Calculated properties

CuAl4 [Immm], neutral Al vacancy (next to 8 Al and 4 Cu), 35-atom cell; DFT (PBEsol); mean outward shift of the defect site's first shell of neighbours -0.067 Å; largest shift of a host atom 0.615 Å
rhombohedral AlGaSb<sub>2</sub> [R3m, #160], neutral antimony-on-aluminum antisite, 28-atom cell; DFT (PBE); mean outward shift of the defect site's first shell of neighbours 0.261 Å; largest shift of a host atom 0.280 Å
beta-trisilicon tetranitride [P6<sub>3</sub>/m, #176], neutral vacancy on the nitrogen sublattice (site 1 of 2), 42-atom cell; DFT (PBEsol); mean outward shift of the defect site's first shell of neighbours -0.093 Å; largest shift of a host atom 0.093 Å
Ni2MnIn [Fm-3m], neutral In vacancy, 32-atom cell; DFT (PBEsol); mean outward shift of the defect site's first shell of neighbours -0.235 Å; largest shift of a host atom 0.235 Å
trigonal Zn<sub>6</sub>S<sub>5</sub>Se [P3m1, #156], neutral vacancy on the sulfur sublattice (site 5 of 5), 36-atom cell; DFT (PBE); mean outward shift of the defect site's first shell of neighbours -0.233 Å; largest shift of a host atom 0.534 Å
InGa3Te2Se2 [P3m1], neutral Te vacancy (next to 3 Ga), 32-atom cell; PBE+D3(BJ); mean outward shift of the defect site's first shell of neighbours -0.236 Å; largest shift of a host atom 0.248 Å
trigonal Hf<sub>2</sub>S<sub>3</sub>Se [P3m1, #156], neutral vacancy on the selenium sublattice, 24-atom cell; PBE+D3(BJ); mean outward shift of the defect site's first shell of neighbours 0.045 Å; largest shift of a host atom 0.046 Å
trigonal Zn<sub>2</sub>HgCdSe<sub>4</sub> [P3m1, #156], neutral vacancy on the selenium sublattice (next to 1 Cd and 3 Hg), 32-atom cell; DFT (PBEsol); mean outward shift of the defect site's first shell of neighbours -0.266 Å; largest shift of a host atom 0.762 Å
tetragonal Ru<sub>6</sub>NbTa [P4/mmm, #123], neutral ruthenium-on-tantalum antisite, 32-atom cell; DFT-LDA; mean outward shift of the defect site's first shell of neighbours -0.056 Å; largest shift of a host atom 0.062 Å
monoclinic Zn<sub>3</sub>MgO<sub>4</sub> [Pm, #6], neutral vacancy on the oxygen sublattice (site 1 of 4), 32-atom cell; DFT (PBEsol); mean outward shift of the defect site's first shell of neighbours -0.142 Å; largest shift of a host atom 0.254 Å
rhombohedral ZnMgGe<sub>2</sub>O<sub>6</sub> [R3, #146], neutral vacancy on the oxygen sublattice (4-fold site), 40-atom cell; DFT (PBEsol); mean outward shift of the defect site's first shell of neighbours -0.090 Å; largest shift of a host atom 0.420 Å
CaC2-type yttrium dicarbide, neutral vacancy on the yttrium sublattice, 24-atom cell; r2SCAN meta-GGA; mean outward shift of the defect site's first shell of neighbours 0.056 Å; largest shift of a host atom 0.069 Å
orthorhombic Ti<sub>2</sub>Ag<sub>2</sub>SiGe [Pmn2<sub>1</sub>, #31], neutral vacancy on the titanium sublattice (7-fold site), 24-atom cell; r2SCAN meta-GGA; mean outward shift of the defect site's first shell of neighbours -0.029 Å; largest shift of a host atom 0.133 Å
gamma-titanium monoaluminide [P4/mmm, #123], neutral vacancy on the titanium sublattice, 32-atom cell; DFT (PBE); mean outward shift of the defect site's first shell of neighbours -0.021 Å; largest shift of a host atom 0.047 Å
monoclinic Bi<sub>2</sub>RuSr [C2/m, #12], neutral vacancy on the bismuth sublattice (8-fold site), 32-atom cell; DFT (PBEsol); mean outward shift of the defect site's first shell of neighbours -0.081 Å; largest shift of a host atom 0.675 Å
tetragonal TiZrHf<sub>2</sub>O<sub>8</sub> [P-42m, #111], neutral titanium-on-hafnium antisite, 24-atom cell; DFT (PBEsol); mean outward shift of the defect site's first shell of neighbours -0.008 Å; largest shift of a host atom 0.163 Å
hexagonal Ga<sub>2</sub>Y [P6/mmm, #191], neutral gallium-on-yttrium antisite, 24-atom cell; r2SCAN meta-GGA; mean outward shift of the defect site's first shell of neighbours 0.054 Å; largest shift of a host atom 0.118 Å
monoclinic Al<sub>6</sub>NbTi [C2/m, #12], neutral vacancy on the aluminum sublattice (next to 8 Al, 2 Nb and 2 Ti), 24-atom cell; DFT (PBEsol); mean outward shift of the defect site's first shell of neighbours -0.017 Å; largest shift of a host atom 0.075 Å
Sn4S5Se3 [R3m], neutral Sn vacancy (next to 3 S and 3 Se), 24-atom cell; DFT-LDA; mean outward shift of the defect site's first shell of neighbours -0.012 Å; largest shift of a host atom 0.173 Å
trigonal MgCdS<sub>2</sub> [P3m1, #156], neutral vacancy on the cadmium sublattice, 36-atom cell; DFT (PBE); mean outward shift of the defect site's first shell of neighbours -0.012 Å; largest shift of a host atom 0.129 Å
tetragonal Ga<sub>2</sub>PAs [P-4m2, #115], neutral phosphorus-on-arsenic antisite, 32-atom cell; DFT (PBE); mean outward shift of the defect site's first shell of neighbours -0.065 Å; largest shift of a host atom 0.068 Å
H4PF [P63mc], neutral F vacancy, 36-atom cell; DFT (PBEsol); mean outward shift of the defect site's first shell of neighbours -0.693 Å; largest shift of a host atom 0.693 Å
tetragonal Zr<sub>2</sub>GeSiO<sub>8</sub> [I-4, #82], neutral silicon-on-zirconium antisite (site 1 of 2), 24-atom cell; DFT (PBE); mean outward shift of the defect site's first shell of neighbours -0.041 Å; largest shift of a host atom 0.382 Å
triclinic NbLi<sub>4</sub>KO<sub>5</sub> [P-1, #2], neutral vacancy on the oxygen sublattice (site 3 of 5), 44-atom cell; r2SCAN meta-GGA; mean outward shift of the defect site's first shell of neighbours 0.054 Å; largest shift of a host atom 0.143 Å
zirconium sulfocarbide MAX phase [P6<sub>3</sub>/mmc, #194], neutral vacancy on the sulfur sublattice, 32-atom cell; DFT (PBEsol); mean outward shift of the defect site's first shell of neighbours 0.007 Å; largest shift of a host atom 0.026 Å
MgVPBr [P4/mmm], neutral V-on-Mg antisite, 32-atom cell; DFT (PBE); mean outward shift of the defect site's first shell of neighbours -0.076 Å; largest shift of a host atom 0.096 Å
monoclinic Ge<sub>4</sub>Si [C2/m, #12], neutral vacancy on the silicon sublattice, 30-atom cell; DFT-LDA; mean outward shift of the defect site's first shell of neighbours -0.354 Å; largest shift of a host atom 0.479 Å
orthorhombic WTaC<sub>2</sub> [Pmm2, #25], neutral vacancy on the tantalum sublattice, 32-atom cell; r2SCAN meta-GGA; mean outward shift of the defect site's first shell of neighbours 0.149 Å; largest shift of a host atom 0.174 Å
BaSr2Ti3O9 [P4/mmm], neutral O vacancy (site 4 of 4), 30-atom cell; DFT (PBEsol); mean outward shift of the defect site's first shell of neighbours 0.092 Å; largest shift of a host atom 0.167 Å
tetragonal Cu<sub>2</sub>ZnSnS<sub>4</sub> (copper zinc tin sulphide) [I-4, #82], neutral vacancy on the copper sublattice (site 2 of 2), 32-atom cell; r2SCAN meta-GGA; mean outward shift of the defect site's first shell of neighbours -0.051 Å; largest shift of a host atom 0.076 Å
cubic Ti<sub>3</sub>ZrN<sub>4</sub> [Pm-3m, #221], neutral vacancy on the nitrogen sublattice (next to 6 Ti), 32-atom cell; r2SCAN meta-GGA; mean outward shift of the defect site's first shell of neighbours 0.140 Å; largest shift of a host atom 0.140 Å
rhombohedral AlInCu<sub>2</sub>O<sub>4</sub> [R-3m, #166], neutral vacancy on the copper sublattice, 32-atom cell; DFT (PBEsol); mean outward shift of the defect site's first shell of neighbours 0.051 Å; largest shift of a host atom 0.072 Å